First-principles data

Calculations on ScB3N4 [P-4m2] with r2SCAN meta-GGA yield a ρ of 3.658 g cm⁻³, an average nearest-neighbor distance of 1.660 Å, a length of lattice vector a of 2.717 Å, a cell length c of 8.205 Å and an average Sc-site bond length (4 nearest neighbors) of 2.010 Å.

With r2SCAN0, we obtain for In3AlSbP3 [Pm] a theoretical VBM–CBM gap of 1.43 eV.

Calculations on trigonal MgZn₂Sb₂ [#164] with PBEsol+D3(BJ) yield an electronic DOS in a window of about ±0.2 eV centered on the Fermi energy of 0.187 states/eV per atom.

Calculations on trigonal CaAl₂C₂ [#164] with DFT (PBEsol) (remark: without LO-TO splitting) yield a highest phonon wavenumber at q = 0 (without LO–TO splitting) of 596 1/cm.

With PBEsol+DMFT, we obtain for VTiCN [R3m] a largest local d moment surviving at long times in the paramagnet of 0.201 μ_B, an instantaneous d-shell moment (maximum over sites) of 1.758 μ_B and a quasiparticle mass enhancement 1/Z of 1.257.

With PET-OMAD-S (machine-learned potential), we obtain for tetragonal PtPdGe₄ [#123] a bulk modulus B of 116 GPa.

With r2SCAN+D3(BJ)-ATM, we obtain for monoclinic Cs₂BaMg₂S₄ [#12] a lowest optical-branch frequency at the BZ center (negative for an imaginary mode) of 39.91 1/cm, a mean clamped-ion dielectric constant of 3.668 and a directionally averaged long-wavelength refractive index of 1.915.

With r2SCAN meta-GGA, we obtain for scheelite lutetium niobate ((001)-plane biaxial strain: +1%) an E(ε) − E(0) of 2.709 meV atom⁻¹ and an average in-plane stress (σxx + σyy)/2 (tensile > 0) of 3.576 GPa.

With DFT-LDA, we obtain for rhombohedral Ta₂Nb₃V [#166] (remark: doubtful: it includes the strain energy of another functional's geometry) a ΔHf of 0.14 eV/atom.

Calculations on trigonal ScInW₂O₈ [#164] with PET-OMat-S (machine-learned potential) yield a V/N of 19.0 A^3/atom.

Calculations on tetragonal Y₆Co₄NiPd [#139] (+2.4% strain applied along the [100] axis) with r2SCAN meta-GGA yield a magnetization M of 0.19 Bohr magnetons per atom.

With PBEsol+U+SOC, we obtain for rhombohedral CdMg₃STe₃ [#160] a V/N of 30.6 A^3/atom.